tetragonal (P42/nmc) Hf0.5Zr0.5O2 with Ce on 6.25% of the cation sites, clamped to the polar phase's (111) plane at -1% biaxial strain, in its own lowest orientation, one quasi-random Hf15Zr15Ce2O64 cell | HSE06 on r²SCAN+rVV10 geometries (remark: the same calculation in r2SCAN+rVV10 missed its lab check) | energy relative to the polar o-phase (Pca2_1) film: 38.4 meV per formula unit
monoclinic HfO2 [P21/c], Fe on Hf's site, charge -2, spin 2, about C1 symmetry, nucleus: O with 2 Hf at 1.96 to 2.05 Å and 1 Fe at 2.09 Å, 2.09 Å from the atom with the most spin | r²SCAN on HSE06 geometries | ¹⁷O quadrupolar coupling constant CQ: 0.44 MHz | ∫(ρ↑ − ρ↓) dV over the atom's Voronoi cell: 0.047 electrons
NiAl [Pm-3m], free-standing 1.29 nm thick (100) film, 9 atomic layers, both faces Al-terminated, with 6.1 O atoms/nm² adsorbed in an ordered layer on the top face, 300 K, current along [011] | r2SCAN meta-GGA (remark: not checked against measurements) | width-normalized ballistic conductance: 13.5 G₀/nm | Sharvin conductance per unit area: 0.813 ×10¹⁵ S/m² | per-area ballistic conductance ratio (G/A)/(G/A)_bulk: 0.791 | electrical conductivity normalized to the bulk value for the same constant relaxation time: 0.634 | ballistic conductance normalised by that of the bare film for the same transport direction: 0.860
Sc_Al–V_N complex at the 180° (21-30) domain wall in wurtzite AlN, kinked IDB*, kink spacing 2½ cells, migrating by kink motion, charge state +1, defect at fractional coordinates (0.333, 0.667, 0) and (0.667, 0.333, 0) of the nonpolar parent cell, one defect per 82 Å² of wall | r²SCAN+rVV10 (remark: not checked against measurements) | activation energy for motion of an equal area of pristine domain wall: 1.025 eV
clean W(110), Mo(CO)6 adsorbed on a full inhibitor layer of trimethoxy(propyl)silane (bound by Si(nPr)(OMe)3 → SiC5H13O2* + CH2O* + ½ H2; 2.0 per nm²), 1.48 nm² periodic slab, gas held at 10 Pa | transition-state theory on optB88-vdW//r²SCAN+rVV10 (remark: not checked against measurements; with estimated vibrations) | log10(θ) at adsorption-desorption equilibrium for the intact molecule, 250 °C, reactions ignored: -5.6
4H-SiC, magnesium-hydrogen pair (Mg(Si)–H(i)), 0 charge state in 4H, slightly distorted from Cs to C1 symmetry | HSE06 at r²SCAN's lattice | H–C bond length at the defect (96-site supercell, single k-point): 1.086 Å
CH3CHCH2 adsorbed on θ-CuAl2(001) with Al termination | RPBE//rev-vdW-DF2 (remark: the same calculation in rev-vdW-DF2 missed its lab check) | adsorption energy E_ads (negative = bound): -0.45 eV | formation energy w.r.t. CH4(g) + H2(g): 2.59 eV
amorphous InGaZnO4, O atom (bonded to 1 In, 1 Ga and 3 Zn; 3.32 Å from the defect) at an O vacancy holding one H (charge -1; as H on metal; the missing O was bonded to 1 Ga and 3 Zn; nearest metals Zn at 1.8 Å, Zn at 1.9 Å, Zn at 2.0 Å, Ga at 3.0 Å and In at 3.3 Å) | r2SCAN meta-GGA (remark: such values missed their lab check; a learned potential made the glass; it may ionize in a larger cell; metals trap two of the electrons, and in HSE06 such forms are almost never as stable as charge +1) | nuclear quadrupole coupling constant C_Q of ¹⁷O: 2.82 MHz | η (EFG): 0.77
interstitial C inside the layer in free-standing monolayer 2H-MoSe2 | HSE06 hybrid DFT (remark: the same atoms are lower as another defect; such values missed their lab check) | (1+/0) donor level above the valence band: 0.10 eV | (1+/0) donor level below the conduction band: 1.88 eV | ε(+1/0) vs. vacuum: -5.62 eV
Al2O3 (amorphous, 7.2 surface OH per nm²), Cl atom (bonded to Sn; Cl-Sn 2.39 Å; one of 2 alike) of intact adsorbed SnCl4, areal coverage of 0.90 per square nanometer | PBEsol ΔSCF on r²SCAN+rVV10 geometries (remark: its lab check passed, but had no case like this; one small patch, and a learned potential made the glass; the surface is metastable, as it has a lower form) | Cl 2p3/2 binding energy (referenced to the vacuum level of the adsorbate-free surface, calibrated to one measured line): 203.85 eV
wurtzite Al0.75Sc0.25N(0001) thin-film capacitor with its top and bottom Cr(111) electrodes shorted together, 8 cation planes thick, ordered alloy with zigzag chains of the rarer cation, bcc Cr strained to fit the film, abrupt single-domain model, at the interface that the polarization points away from | r²SCAN+rVV10 (remark: not checked against measurements; the electrode is strained by up to 7.1%; an electrode reconstructed) | number of contacts per unit area between film N and electrode Cr atoms: 13.9 per nm² | shortest contact distance between film N and electrode Cr atoms: 1.89 Å | average contact length d_avg from nitrogen in the film to chromium in the electrode: 2.03 Å | number of contacts per unit area between film Al and electrode Cr atoms: 13.9 per nm² | shortest contact distance between film Al and electrode Cr atoms: 2.58 Å | average contact length d_avg from aluminum in the film to chromium in the electrode: 2.87 Å
zinc-blende BP [F-43m], Sn on P's site, charge -1, no free-carrier scattering, 1e20 defects/cm³ | r²SCAN + T-matrix and Boltzmann transport (remark: this method missed its lab check on dopants that give free carriers) | defect contribution to the mean phonon scattering rate at 1.5 THz: 0.35 ns⁻¹ | defect contribution to the mean phonon scattering rate at 2 THz: 1.4 ns⁻¹ | defect contribution to the mean phonon scattering rate at 3 THz: 15 ns⁻¹ | defect contribution to the mean phonon scattering rate at 4 THz: 290 ns⁻¹ | defect contribution to the mean phonon scattering rate at 6 THz: 94 ns⁻¹ | defect contribution to the mean phonon scattering rate at 8 THz: 88 ns⁻¹
p(2×1)-O/Mo(110) (0.5 ML, threefold hollow), Cl atom (bonded to 3 Mo of the surface; one of 2 alike) of reacted Si2Cl6 (split into Cl4Si2 (on O) and 2 × Cl (on Mo)), areal coverage of 0.89 per square nanometer | r²SCAN on r²SCAN+rVV10 geometries (remark: other products may be lower) | ground-state partial charge on Cl from Bader analysis: -0.55 e | Bader atomic charge q(Cl) in the core-hole final state, hole charge counted: -0.04 e | Bader electrons gained by the adsorbate upon core-hole creation (overestimates the charge transfer): 0.52 | peak-to-peak variation of the initial-state chlorine 2p3/2 shift among like atoms: 0.28 eV
otherwise H-passivated GaN(0001) slab with the 2×2 N-adatom structure, reaction CH3* + H* → CH4(g) (recombinative desorption) at an adatom and the nearest rest atom (N-CH3 and Ga-H), 1.05 nm² simulation cell | transition-state theory on rev-vdW-DF2//r²SCAN+rVV10 (remark: r2SCAN+rVV10 missed its lab check on barriers; a spin crossing wasn't calculated; its electronic state is in doubt) | log10(k/s⁻¹) at 700 °C: -3.3 | log10(k/s⁻¹) at 900 °C: 0.1 | log10(k/s⁻¹) at 1100 °C: 2.4
monoclinic HfO2(010) sandwiched between W(110) electrodes with 5.6 additional O atoms/nm², W atom (bonded to 2 O at 2.13 to 2.19 Å and 10 W at 2.64 to 3.25 Å; in the electrode's outer plane) in a stack | r²SCAN ΔSCF (remark: atoms' shifts narrowly missed their lab check; one small model of the interface) | W 4f7/2 BE (vs. EF, calibrated to one measured line): 31.23 eV | ΔBE (W 4f, vs. electrode-interior mean): 0.14 eV
lone rhodium adatom at a B step on Rh(111) whose edge has tin in every second site | transition-state theory on RPBE with PBEsol's prefactor (remark: the same calculation in r2SCAN+rVV10 missed its lab check on barriers; the adatom is metastable, as it's lower once it enters or rearranges the surface; the added element's arrangement is assumed) | rate constant k(25 °C) per path for hops along the step's lower edge: 450 s⁻¹ | rate constant k(100 °C) per path for hops along the step's lower edge: 39000 s⁻¹ | rate constant k(250 °C) per path for hops along the step's lower edge: 6.2e+06 s⁻¹ | rate constant k(400 °C) per path for hops along the step's lower edge: 1e+08 s⁻¹
pristine (100) face of TiN, ordered monolayer of the sulfonic acid C12H26O3S (R-SO3H → RSO3* + ½ H2, R = dodecyl), packing density 4.48 molecules/nm², 2 per supercell | rev-vdW-DF2 (remark: this kind of calculation missed its lab check; such changes were mostly too negative) | overlayer-induced change in work function ΔW: 0.73 eV
gas-phase reaction HfMe4 + NH3 → HfMe3(NH2) + CH4 | transition-state theory on r²SCAN-D4//PBE0-D3(BJ) (remark: not checked against measurements; the barrier from the reactants' complex may be much higher) | log10(k′/s⁻¹), with k′ the pseudo-first-order rate constant at 100 Pa co-reactant and 200 °C: 0.0 | log10(k′/s⁻¹), with k′ the pseudo-first-order rate constant at 100 Pa co-reactant and 300 °C: 0.6 | log10(k′/s⁻¹), with k′ the pseudo-first-order rate constant at 100 Pa co-reactant and 400 °C: 1.1
quartz (SiO2) [P3221], interstitial chromium atom | DD-RSH-CAM (remark: a lower state may be missing; less sure for a partly filled d or f shell; the host's gap may be too wide; this method missed its lab check) | (2+/1+) double donor level above the valence band: 6.29 eV | (2+/1+) double donor level below the conduction band: 4.63 eV | (1+/0) donor level above the valence band: 8.55 eV | (1+/0) donor level below the conduction band: 2.38 eV | (0/1-) acceptor level above the valence band: 9.38 eV | (0/1-) acceptor level below the conduction band: 1.54 eV
BMe3 adsorbed on Si(100)-(2×1), with one H on each dimer atom, not dissociated, surface concentration 0.85E14 cm-2 | r²SCAN+rVV10 | substrate deformation energy E_def,sub: 0.00 eV | adsorbate deformation energy: 0.00 eV | interaction energy of adsorbate and substrate frozen in their adsorbed geometries: -0.28 eV | non-local dispersion part of the adsorption energy: -0.22 eV
LaI [P63/mmc], cell and coordinates from the r²SCAN meta-GGA | LAK + Boltzmann transport with a constant mean free path (remark: not checked against measurements; the structure isn't fully relaxed; without dispersion, so weakly bound layers or chains may lie too far apart) | three-axis average of the transverse orbital MR at a field-mean free path product of 100 T nm: 3.8 % | three-axis average of the transverse orbital MR at a field-mean free path product of 1000 T nm: 140 % | ordinary (orbital) longitudinal magnetoresistance averaged over three axes at a field–mean-free-path product of 100 T nm: 1.3 % | ordinary (orbital) longitudinal magnetoresistance averaged over three axes at a field–mean-free-path product of 1000 T nm: 20 %
SrPtIn [Pnma], r2SCAN structure, axes b < a < c | r²SCAN + Boltzmann transport with a constant mean free path (remark: this method missed its lab check; the bands' parts of the mean Hall coefficient nearly cancel, so unequal scattering could change even its sign; so anisotropic that a polycrystal's value can lie far from the mean) | Hall carrier concentration nH at 295 K (from the magnitude of the mean RH): 10.9 ×10²² cm⁻³ | μH(295 K) per nm of mean free path: 0.304 cm² V⁻¹ s⁻¹
dissociative electron ionisation of an isolated RhO(OH) molecule giving neutral Rh(OH), O⁺ and 2 outgoing electrons | ωB97M-V//ωB97X-D3(BJ) (remark: not checked against measurements) | thermochemical threshold Eth(0 K): 17.65 eV
Al on Ni's site in amorphous Zr61Ni39, mean over sites | r2SCAN meta-GGA (remark: not checked against measurements; a learned potential made the glass; some hops differ from the host atom's; only 2 sites gave a value; sites were chosen for an easy hop of the host's atom) | attractive interaction energy with a neighbouring Ni vacancy (negative if repulsive): -0.16 eV
dissociation of [Mn(OH)2(H2O)4]⁺ into [Mn(OH)3(H2O)3] and H⁺ in aqueous solution | r²SCAN-D4/SMD//B3LYP-D4 with no outer waters and a literature proton hydration energy (remark: the same calculation in ωB97M-V/SMD missed its lab check; the method's mean absolute error on like measurements is 4.0 log units) | acid ionization constant (pK_a) at 25 °C: 3.9
Cl adsorbed on clean Cu(100), coverage 3.9 nm⁻², removal of one surface atom as Cu(g), in-plane supercell area: 1.01 nm2 | rev-vdW-DF2//r²SCAN+rVV10 (remark: not checked against measurements; an upper bound) | minimum removal energy over the sites sampled, any ligands coming from the surface: 3.88 eV
SiCl3OC(CH3)(CHC(CH3)(O))* → acac* + SiCl3* on Co/Si-terminated CoSi(100), acac: acetylacetonate | rev-vdW-DF2 (remark: this method missed its lab check; a lower, chelated state may have been missed; only an estimate, as no saddle converged) | activation barrier relative to the adsorbed reactant: 0.63 eV
wurtzite-structure AlN with 41.7% of its cation sites occupied by In, zero stress, one Al28In20N48 special quasirandom structure (SQS), single-domain | r2SCAN meta-GGA (remark: not checked against measurements) | stress-form piezoelectric constant (e33): 1.24 C/m² | stress-form piezoelectric constant (e31): -0.57 C/m² | stress-form piezoelectric constant (e15): -0.38 C/m² | piezoelectric modulus e31,f of a laterally clamped film: -0.96 C/m²
gas-phase dissociative electron attachment e⁻ + GaMe2(NH2) → GaMe2 + NH2⁻ | CCSD(T)//ωB97X-D3(BJ) (remark: not checked against measurements) | thermochemical threshold Eth(0 K): 3.34 eV
TiAl3 [I4/mmm], lanthanum-for-titanium substitution | r2SCAN meta-GGA | QTAIM atomic charge q(La): 0.45 e | local magnetic moment on La: 0.0 μ_B | relaxation volume ΔV_rel: 24.1 Å^3 | d_min(La-Al): 2.85 Å
beta-Si3N4, rhenium-for-silicon substitution, spin magnetic moments of 0 and 1 μB in charge states -1 and -2, respectively, metastable in charge state -1 | HISS (remark: one charge is never the lowest (negative U); such barriers missed their lab check, and real ones can be far lower) | Marcus electron-capture barrier, q = -1: 2.09 eV | classical barrier for hole capture at charge state -2 (configuration-coordinate diagram): 1.26 eV | Marcus barrier for hole capture in charge state -2: 1.17 eV
a 6-atom Bi cluster on Ru(0001), with a quarter layer of O in hcp hollows (2×2), unreacted with the surface | r²SCAN+rVV10 (remark: this method missed its lab check; a larger cell may hold a lower, longer shape; the slab's magnetism may be an artefact; the flat form isn't level) | energy of the heaped or upright form less the flat-lying form: -0.04 eV